Simulation summary

DFT-HSE06 run on diamond cubic elemental silicon, gold substitutional paired with a carbon substitutional, charge -1, spin 1, about C3v symmetry, nucleus: Si with 4 Si at 2.36 Å, 7.69 Å from the atom with the most spin, mean of 6 alike (remark: the isotropic part lacks core polarization) finished: principal ²⁹Si hyperfine value (smallest in size) = -3.07 MHz, principal ²⁹Si hyperfine value (middle in size) = -3.17 MHz, principal ²⁹Si hyperfine value (largest in size) = -5.81 MHz